With r²SCAN+rVV10, we obtain for the reaction HfCl4 → HfCl3* + Cl* at a full inhibitor layer of butanethiol (bound by BuSH → C4H9S* + H*; 4.4 per nm²), less one molecule per cell, on NiSi(010) (bare, space group Pnma, shortest axis b) (1.13 nm² cell) (remark: not checked against measurements; other bonds change too; the reference layer relaxed to a lower form; the slab has a lower form) a reaction energy before product desorption, relative to the separated reactants of -0.84 eV. Calculations on SiCl₂N(C(CH₃)(NCH₃))(CH₃)_ad → Me-amd_ad + SiCl₂_ad at the (100) surface of Ni₂Si (δ phase, Ni-terminated, b < a < c) (Me-amd: N,N'-dimethylacetamidinate) with rev-vdW-DF2 (remark: not checked against measurements) yield an energy of reaction with all species adsorbed separately of 0.14 eV. With rev-vdW-DF2, we obtain for the elementary reaction Ta(CH₃O)₂(NH)* + H* → Ta(CH₃O)(NH)* + CH₃OH* on ε-TaN(101̄1) with N termination (remark: this method puts whole depositions too far uphill) an energy of reaction with all species adsorbed separately of 1.97 eV. With rev-vdW-DF2, we obtain for the reaction SiH2Cl* → SiH2* + Cl* on Si-terminated Mo3Si(110) (remark: not checked against measurements) an energy of reaction with all species adsorbed separately of -0.08 eV. With rev-vdW-DF2, we obtain for the surface reaction AlH(CH₃)₂Cl(ads) + CoCl(ads) → AlH(CH₃)Cl(ads) + Co(CH₃)Cl(ads) on Al/Co-terminated CoAl(110) (remark: this method puts whole depositions too far uphill; the program warned about an electronic state) an energy of reaction with all species adsorbed separately of -0.34 eV. Calculations on the reaction Si-F + HF → Si-F + HF of one molecule with one Si-F bond in 7 at.% F-doped silica glass (SiOF) modeled as Si₃₆F₈O₆₈ (lowest found in a search over such bonds) with r²SCAN on r²SCAN+rVV10 geometries (remark: the same calculation in r2SCAN+rVV10 missed its lab check on reaction energies; the glass is a bond-switching model; an exchange, so it measures only a rearrangement of the glass) yield an E(reacted glass) + E(gas-phase by-product) − E(pristine glass) − E(gas-phase reactant) of 0.00 eV. With ωB97M-V//r²SCAN+rVV10, we obtain for the reaction C7H18NO2Si* + H* → C3H9N + C4H10O2Si* at a full inhibitor layer of (3-aminopropyl)triethoxysilane (bound by APTES + H* → SiC7H18NO2* + C2H6O; 1.4 per nm²) on amorphous SiO₂ with 4.1 OH/nm² (1.45 nm² cell) (remark: r2SCAN+rVV10 missed its lab check on layers' densities and losses; one patch of a glass that a learned potential made; the slab has a lower form) an energy of reaction to the adsorbed products of 0.66 eV, a reaction energy to the separated products of 1.26 eV and an energy of desorption of the volatile product of 0.61 eV. Calculations on the hydrogenation of hfac* by NH₃* to hfacH* and NH₂* on Rh(211) (Hhfac: hexafluoroacetylacetone (enol), hfac: hexafluoroacetylacetonate) with RPBE//rev-vdW-DF2 (remark: not checked against measurements) yield an energy of reaction with all species adsorbed separately of -0.47 eV. Calculations on CH₂CCH₂* dissociation to CH₂CCH* + H* on the RhAl(110) surface exposing both Al and Rh with rev-vdW-DF2 (remark: not checked against measurements) yield an energy of reaction with all species adsorbed separately of -0.29 eV. Calculations on the reaction N₂H₄* + O* → NH₂NH* + OH* on the Ru(101̄1) surface with RPBE//rev-vdW-DF2 (remark: not checked against measurements) yield an energy of reaction with all species adsorbed separately of -0.11 eV. With rev-vdW-DF2//r²SCAN+rVV10, we obtain for the reaction [C6H6N]* + WF6 → F* + [C6H6N]WF5 at a full inhibitor layer of aniline (bound by aniline → C6H6N* + ½ H2; 4.5 per nm²) on TiN (100), bare (1.78 nm² cell) (remark: not checked against measurements; other bonds change too) a reaction energy from the separated reactants to the separated products of 0.10 eV. Calculations on the reaction O-H* + Hf(NEtMe)4 → O-Hf(NEtMe)3* + HNEtMe (Hf(NEtMe)4 = tetrakis(ethylmethylamido)hafnium) at a full inhibitor layer of acetic acid (bound by AcOH + OH* → C2H3O2* + H2O; 6.7 per nm²), less one molecule per cell, on amorphous HfO₂ with 6.7 OH/nm² (1.19 nm² cell) with r²SCAN+rVV10 (remark: not checked against measurements; a surface atom is drawn up, over an unknown barrier; one patch of a glass that a learned potential made) yield a reaction energy before product desorption, relative to the separated reactants of -0.72 eV. With RPBE//rev-vdW-DF2, we obtain for AlH₃(N(CH₃)₃)* → AlH₂(N(CH₃)₃)* + H* on Al-terminated RuAl(100) (remark: this method puts whole depositions too far uphill) an energy of reaction with all species adsorbed separately of 0.59 eV. Calculations on the surface reaction Mo(NH₃)(OH)(ads) → Mo(NH₂)(OH)(ads) + H(ads) on the Mo/N-terminated (001) plane of β-Mo₂N with r²SCAN+rVV10//rev-vdW-DF2 (remark: this method puts whole depositions too far uphill; the program warned about an electronic state) yield an energy of reaction with all species adsorbed separately of -1.21 eV. With rev-vdW-DF2//r²SCAN+rVV10, we obtain for the reaction Mo(CO)6 → Mo(CO)5* + CO* at a full inhibitor layer of HCOOH (bound by HCOOH → CHO2* + ½ H2; 7.2 per nm²), less one molecule per cell, on Mo (110), bare (1.54 nm² cell) (remark: not checked against measurements; the inhibitors move aside, over an unknown barrier) a reaction energy before product desorption, relative to the separated reactants of -1.00 eV. Calculations on the reaction O-H* + SiH2Cl2 → O-SiH2Cl* + HCl (first ligand exchange) on hydroxylated wurtzite ZnO(0001) (5.6 bridging OH nm⁻²) (1.08 nm² cell) with RPBE//r²SCAN+rVV10 (remark: not checked against measurements; the polar slab has an unscreened field) yield a reaction energy for the lowest-energy site found, between separated reactants and separated products of -0.17 eV. With r²SCAN+rVV10//rev-vdW-DF2, we obtain for the reaction CH3* → CH2* + H* on Al-terminated θ-CuAl2(001) precovered with 8.2 CH3 per nm² (1.46 nm² cell) (remark: not checked against measurements; the surface itself rearranges; the layer rearranges into a higher form than its reference, and a lower one may exist) an energy of reaction with all species adsorbed separately of 0.24 eV. With optB88-vdW//rev-vdW-DF2, we obtain for the surface reaction IrF₆(ads) + AlCl₂(ads) → IrF₅(ads) + AlCl₂F(ads) on Al/Ir-terminated IrAl(110) (remark: this method puts whole depositions too far uphill; the surface itself rearranges) an energy of reaction with all species adsorbed separately of -2.76 eV. Calculations on the reaction Si-C + H2 → Si-H + H-C of one molecule with one Si-C bond in non-crystalline SiOCN with 11 atom % H (represented by Si₄₀O₄₀N₁₈C₁₀H₁₄) (mean over 3 typical bonds) with r²SCAN on r²SCAN+rVV10 geometries (remark: the same calculation in r2SCAN+rVV10 missed its lab check on reaction energies; the glass is a bond-switching model) yield an energy of reaction from the separated gas molecule and glass, negative when energetically favored of 1.25 eV. With r²SCAN+rVV10, we obtain for the reaction MoOF4 → MoF4* + O* at a full inhibitor layer of acetic acid (bound by AcOH → C2H3O2* + ½ H2; 7.4 per nm²) on bare W(110) (1.48 nm² cell) (remark: not checked against measurements; the inhibitors move aside, over an unknown barrier) a reaction energy before product desorption, relative to the separated reactants of -1.33 eV. With r²SCAN+rVV10//rev-vdW-DF2, we obtain for CH₃N(CH₂)CH₃* → CH₃N(CH)CH₃* + H* on Cu(111) (remark: not checked against measurements) an energy of reaction with all species adsorbed separately of 0.35 eV. With r²SCAN+rVV10, we obtain for the reaction Ti-O + H2O → Ti-OH + H-O of one molecule with one Ti-O bond in glassy TiSi₂O₆ (at one 1.8 Å bond picked as typical, with the attacked Ti bonded to 5 O, and the leaving O to 1 Si and 1 Ti at an angle of 123° to the bond) (remark: this method missed its lab check on reaction energies; a learned potential made the glass; other bonds change too; the search is unsure in glasses with a metal; the attacked bond doesn't fully break) an energy of reaction from the separated gas molecule and glass, negative when energetically favored of -0.15 eV. With rev-vdW-DF2, we obtain for NH₃* dissociation to NH₂* and H* on Mo/Si-terminated t-MoSi₂(110) (remark: not checked against measurements) an energy of reaction with all species adsorbed separately of 0.08 eV. With optB88-vdW//r²SCAN+rVV10, we obtain for the reaction C3H9OSi* + H2 → C3H10OSi + H* at a full inhibitor layer of (dimethylamino)trimethylsilane (bound by SiMe3(NMe2) + H* → SiC3H9* + C2H7N; 2.7 per nm²) on amorphous MoO3 with 4.1 OH per nm² (a model of molybdenum's native oxide) (1.46 nm² cell) (remark: r2SCAN+rVV10 missed its lab check on layers' densities and losses; one patch of a glass that a learned potential made) a reaction energy before product desorption, relative to the separated reactants of 0.82 eV, a reaction energy from the separated reactants to the separated products of 1.63 eV and an energy of desorption of the volatile product of 0.81 eV. Calculations on the etch step (*Si)3SiH + F2(g) → (*Si)2SiHF + *SiF (F2 breaking the Si-Si back bond) on Si(111) with one H on each top Si atom (1.15 nm² cell) with HSE06-D3(BJ)//r²SCAN+rVV10 (remark: not checked against measurements) yield a reaction energy from the separated reactants to the product of -6.26 eV. With RPBE//rev-vdW-DF2, we obtain for the reaction CCN* → CN* + C* on Si-terminated tetragonal WSi2(112) (remark: not checked against measurements; the surface itself rearranges) an energy of reaction with all species adsorbed separately of 0.67 eV. Calculations on the reaction Si-N + H2O → Si-OH + H-N of one molecule with one Si-N bond in amorphous SiBCN with 8% H (modelled as Si28B24N54C8H10) (lowest found in a search over such bonds) with rev-vdW-DF2 on r²SCAN+rVV10 geometries (remark: the same calculation in r2SCAN+rVV10 missed its lab check on reaction energies; the glass is a bond-switching model; this glass's gap and easiest reactions may be those of defects) yield an energy of reaction from the separated gas molecule and glass, negative when energetically favored of -3.08 eV. Calculations on the reaction CH3* + H* → CH4(g) (recombinative desorption) at two bonded surface atoms (Ga-CH3 and As-H) on otherwise clean Al0.5Ga0.5As(110) (1.36 nm² cell) with RPBE//r²SCAN+rVV10 (remark: not checked against measurements; one random arrangement of the alloy) yield a reaction energy to the separated products of -0.70 eV, a reaction energy to the adsorbed products, before desorption of -0.56 eV and an energy required to desorb the gaseous product of -0.14 eV. Calculations on CH₃CH₂CH₃* dissociation to CH₃CH₂CH₂* + H* on the CoSi(100) surface exposing both Co and Si with rev-vdW-DF2 (remark: not checked against measurements) yield an energy of reaction with all species adsorbed separately of 0.11 eV. With r²SCAN+rVV10, we obtain for the reaction butanal → C4H7O* + H* (as an enolate) on hydroxylated m-ZrO₂(1̄11) with 4.5 × 10¹⁴ bridging OH/cm² (1.33 nm² cell) (remark: not checked against measurements) a reaction energy before product desorption, relative to the separated reactants of -0.94 eV. With r²SCAN+rVV10, we obtain for the reaction [C2H3O2]* + Ru(tmm)(CO)3 → [C2H3O2]Ru(tmm)(CO)2* + CO (Ru(tmm)(CO)3 = tricarbonyl(trimethylenemethane)ruthenium) at a full inhibitor layer of acetic acid (bound by AcOH + NH2* → C2H3O2* + NH3; 4.3 per nm²), less one molecule per cell, on amorphous Si₃N₄ with 4.3×10¹⁴ cm⁻² NH₂ and 4.3×10¹⁴ cm⁻² NH (1.16 nm² cell) (remark: not checked against measurements; its edge-sharing tetrahedra may be unusually reactive; one patch of a glass that a learned potential made; the slab has a lower form) a reaction energy before product desorption, relative to the separated reactants of 0.61 eV and a reaction energy from the separated reactants to the separated products of 0.92 eV. With RPBE//r²SCAN+rVV10, we obtain for the ligand transfer F* + Si(CH3)3(NMe2) → NMe2* + SiF(CH3)3, which hands NMe2 to a top In atom (originally bonded to 3 O and 3 F) on fluorinated In₂O₃(111) surface of the bixbyite phase at a F coverage of 3.4 nm⁻² (1.78 nm² cell) (remark: not checked against measurements; the product has a lower form) a reaction energy from the separated reactants to the separated products of 0.72 eV.